* a C dangling bond (backed by three Si) with added Br near the interface of SiO2 on the polar faces of 4H-SiC, 0.9 Å into the 4H-SiC from interface 2, the C face, (000-1), of 4H-SiC against SiO2: HISS (remark: one site in one model; the site was built around H, so may be tight; a lower structure may be missing; its depth differs with its charge; not checked against measurements) energy change on passivation with the atomic chemical potential set by Br$_2$ molecules and the Fermi level at the center of the 4H-SiC bandgap (negative if energy is released) -0.33 eV, passivation energy ΔE$_{pass}$ with HBr as precursor and 1/2 H$_2$ as by-product (negative = exothermic), E$_F$ at midgap of 4H-SiC 0.23 eV